compound; space group; system; method; result
NiCoSi4; #12; +3% uniaxial strain along [001], other dimensions held; PBE; "mean distance to the closest neighbouring atom 2.340 Å; shortest Si–X distance (X in the first shell) 2.335 Å; maximum first-shell Si–neighbour separation r_max 2.811 Å"
Si2GeSn; #156; +2.4% biaxial strain in the (10-10) plane, other dimensions held; PBEsol; mean density of states in a window of roughly ±0.2 eV centred on EF 0.042 states/eV per atom